- CoMoAs2 [P6_3/mmc, hexagonal]: HSE06 calculated band gap 0.0 eV
- Li2SiTe3 [Imm2, orthorhombic]: HISS calculated band gap 1.1 eV
- Ni3GaTe2, two-dimensional (2D) nanosheet, double layer, interlayer rotation 180°, Te–Te eclipsed across the interface: HSE06+D3(BJ) calculated band gap 0.0 eV
- TaTeS3 [Ama2, orthorhombic]: WC calculated band gap 0.0 eV
- TaRuCoPt [Pmmm]: HSE06 calculated band gap 0.0 eV
- Cd2TeSSe4 [C2/m], 1 + 1 superlattice: HSE06 calculated band gap 0.0 eV
- Cr4BC [P4/mbm, tetragonal], 2/2 SL: HSE06 calculated band gap 0.0 eV
- Hf6FeSe2 [P-62m]: HSE12 calculated band gap 0.0 eV
- SrZnIn2Pb [I4mm]: HSE06 calculated band gap 0.0 eV
- HgP2 [P6_3/mmc, hexagonal]: HSE06 (remark: doubtful) calculated band gap 0.4 eV
- TiVB2 [P2_1/m, monoclinic], 4/4 SL: SCAN+rVV10 calculated band gap 0.0 eV
- Pd5Pt5Ru2 [Pmmm, orthorhombic], 1/1 SL: r2SCAN calculated band gap 0.0 eV
- NbSeS [R-3m, rhombohedral], 4/4 SL: GFN1-xTB (tight binding) calculated band gap 0.0 eV
- ScSF [P4/nmm]: WC calculated band gap 0.6 eV
- Ba2FeRuO6 [Fm-3m, cubic]: HSE06 calculated band gap 1.5 eV
- Li3AgH4Se2S2 [P2, monoclinic], 2/2 SL: LMBJ calculated band gap 3.6 eV
- ZrSnO4 [Cmmm], 1 + 1 superlattice: r2SCAN calculated band gap 2.8 eV
- PtAuNiGa [P4/mmm, tetragonal], 2/2 SL: HSE06 calculated band gap 0.0 eV
- SrAgBiS3 [P2_1/m, monoclinic]: r2SCAN calculated band gap 1.4 eV
- GdInO3 [P-3m1], 2 + 2 superlattice: r2SCAN calculated band gap 1.9 eV
- full-Heusler Co2FeAl: PBEsol+SOC calculated band gap 0.0 eV
- TiWRu6Al4 [Pmmm], 1 + 1 superlattice: r2SCAN calculated band gap 0.0 eV
- ZrTiIr6 [Fm-3m, cubic], 1/1 SL: r2SCAN calculated band gap 0.0 eV
- Po3AsP [P2/m, monoclinic], 1/1 SL: HSE06+D3(BJ) calculated band gap 0.0 eV